{"compound": "CuAu-ordered GaAlAs2", "space_group": "P-4m2", "system": "B on Al's site, an ordered alloy", "method": "DD-RSH-CAM", "only stable charge state q [e]": 0.00}
{"compound": "O vacancy with added 2 H near the interface of Si4O5N2 on Si(001)", "system": "0.3 Å into the a-Si4O5N2 from interface 1", "method": "TASK", "remark": "one site in one model; one charge is only metastable; the passivant doesn't stay bonded at the defect; the same calculation in HSE06 missed its lab check", "E_t − E_v (+2/+1), Si [eV]": -0.05, "E_t − E_v (+2/0), Si [eV]": -1.33, "E_t − E_v (+1/0), Si [eV]": -2.61}
{"compound": "process ZnCl(OAc)(g) + e⁻ → ZnCl(g) + OAc⁺(g, rearranged) + 2e⁻", "method": "ωB97M-V//ωB97X-D3(BJ)", "remark": "not checked against measurements", "thermochemical onset at 0 K [eV]": 12.03}
{"compound": "wurtzite AlN with Mg on 16.7% of the cation sites and Hf on 16.7% of the cation sites", "system": "(0001) film at +2% biaxial strain, one quasi-random Al32Mg8Hf8N48 cell, single domain", "method": "r²SCAN+rVV10", "frozen-ion piezoelectric constant e33 [C/m²]": -0.31, "e33 − e33^(0), with e33^(0) the clamped-ion term [C/m²]": 3.41, "clamped-ion C33 [GPa]": 367}
{"compound": "Ni substituting for Si at the Σ5 (310)[001] symmetric tilt grain boundary in fluorite NiSi2", "system": "one antisite atom per 0.92 nm²", "method": "DFT (r2SCAN)", "remark": "not checked against measurements", "ΔE_seg for the lowest-energy segregation site, bulk NiSi2 substitutional reference (negative = attractive) [eV]": 0.26}
{"compound": "gaseous H2S", "system": "name: hydrogen sulfide", "method": "binary-encounter-Bethe (BEB) theory on Hartree-Fock orbitals with an ωB97M-V threshold", "remark": "not checked against measurements", "total ionization cross section at an incident electron energy of 12 eV [Å²]": 0.261, "total ionization cross section at an incident electron energy of 15 eV [Å²]": 0.840, "total ionization cross section at an incident electron energy of 20 eV [Å²]": 1.98, "total ionization cross section at an incident electron energy of 30 eV [Å²]": 3.40, "total ionization cross section at an incident electron energy of 50 eV [Å²]": 4.39, "total ionization cross section at an incident electron energy of 70 eV [Å²]": 4.47}
{"compound": "antipolar orthorhombic (Pbca) ZrO2 with Ce on 6.25% of the cation sites, with the dopants filling adjacent cation planes in turn, normal to the polar phase's c axis", "system": "σ = 0, Zr30Ce2O64 supercell", "method": "DFT-LDA", "shortest cell edge in the pseudocubic setting [Å]": 5.018, "intermediate pseudocubic lattice constant [Å]": 5.055, "longest pseudocubic axis [Å]": 5.227}
{"compound": "the reaction SiHI3* → SiI3* + H* on Si-terminated NbSi2(10-12)", "method": "harmonic transition-state theory on optB88-vdW//rev-vdW-DF2", "remark": "the same calculation in rev-vdW-DF2 missed its lab check on barriers; an adsorbate has partly split; the path may rise further; only an estimate, as no saddle converged", "log10 of the rate constant of the forward reaction in s⁻¹ at 200 °C": 9.7, "log10 of the rate constant of the forward reaction in s⁻¹ at 300 °C": 10.2, "log10 of the rate constant of the forward reaction in s⁻¹ at 400 °C": 10.6}
{"compound": "clean (100)-oriented MgO surface", "system": "intact adsorbed GaMe3, θ = 0.71 nm⁻²", "method": "r²SCAN on r²SCAN+rVV10 geometries", "ΔE_vac (adsorbate-covered minus adsorbate-free surface) [eV]": 0.35}
{"compound": "Si(OEt)4 adsorbed on bare α-quartz SiO2(0001), closed by siloxane bridges", "system": "molecular adsorption, coverage 0.70 nm⁻²", "method": "ωB97M-V//r²SCAN+rVV10", "remark": "not checked against measurements", "adsorbate binding energy E_b (more negative = stronger binding) [eV]": -0.85}
{"compound": "monoclinic HfO2", "space_group": "P21/c", "system": "Sc on Hf's site, charge -1, no free-carrier scattering, 1e20 defects/cm³, averaged over directions", "method": "PBEsol (partly with r²SCAN force constants) + T-matrix and Boltzmann transport", "remark": "the same calculation in r2SCAN missed its lab check on dopants that give free carriers; the defect's scattering is probably a little low; the host's anharmonic force constants fit less well than usual", "drop in κ_lat at T = 300 K [%]": 6.7, "increase in inverse thermal conductivity at 300 K [m K/kW]": 5.5}
{"compound": "a-InGaO (In:Ga = 1:1)", "system": "Ga atom (bonded to 4 O; 1.87 Å from the defect) at an O vacancy (charge +2; the missing O was bonded to 1 In and 2 Ga; nearest metals Ga at 1.9 Å, In at 2.5 Å, Ga at 2.7 Å, In at 3.4 Å and Ga at 3.5 Å)", "method": "DFT (r2SCAN)", "remark": "not checked against measurements; a learned potential made the glass; includes a lasting rearrangement of the glass; without the cell's charged background, about 0.2 eV higher per unit of positive charge; with the core hole its sign may differ", "initial-state chemical shift of the Ga 1s binding energy from its mean in the defect-free film [eV]": -0.13, "initial-state Ga 1s core-level binding energy shift relative to the same atom in the defect-free structure [eV]": -0.37}
{"compound": "gas-phase reaction e + ZrHCl → ZrCl + H⁺ + 2e", "method": "PBE0-D3(BJ)//ωB97X-D3(BJ)", "remark": "not checked against measurements; a ground state's spin is unsure", "thermochemical onset at 0 K [eV]": 16.59}
{"compound": "bixbyite In2O3", "system": "Cu_In defect, charge -1, spin 1/2, on the In site with 6 O at a mean 2.19 Å, about C2 symmetry, nucleus: O with 3 In at 2.07 to 2.14 Å, 2.43 Å from the atom with the most spin, mean of 2 alike", "method": "PBEsol on HSE06 geometries", "isotropic ¹⁷O hyperfine constant A_iso [MHz]": 11.6, "anisotropic part b of the ¹⁷O hyperfine interaction (A∥ = a_iso + 2b) [MHz]": -3.57, "net spin within the atom's Voronoi cell [electrons]": 0.015}
{"compound": "InGaZnO4 in the amorphous phase", "system": "Zn atom (neighbours O at 1.93, 1.96 and 1.98 Å; H at 1.80 Å; nearest metal Zn at 2.71 Å; 1.8 Å from the defect) at an O vacancy holding one H (charge +1; as H on metal; the missing O was bonded to 1 In, 1 Ga and 2 Zn; nearest metals Zn at 2.1 Å, Ga at 2.1 Å, In at 2.1 Å, Zn at 2.3 Å and Zn at 3.3 Å)", "method": "HSE06 on r²SCAN geometries", "remark": "such values missed their lab check; a learned potential made the glass", "⁶⁷Zn NQCC (C_Q) [MHz]": 23.3, "η (EFG)": 0.34}
{"compound": "otherwise adsorbate-free Si(001) 2×1 surface with one C atom in the subsurface directly under the adsorption site", "system": "reaction H* + H* → H2(g) (recombinative desorption) at the two atoms of one dimer (Si-H and Si-H), 2.36 nm² simulation cell", "method": "transition-state theory on rev-vdW-DF2//r²SCAN+rVV10", "remark": "r2SCAN+rVV10 missed its lab check on barriers; a lower path may exist", "log10 of k in 1/s for the activated step at a temperature of 400 °C": -4.5, "log10 of k in 1/s for the activated step at a temperature of 600 °C": -0.3, "log10 of k in 1/s for the activated step at a temperature of 800 °C": 2.3, "log10 of k in 1/s for the activated step at a temperature of 1000 °C": 4.1}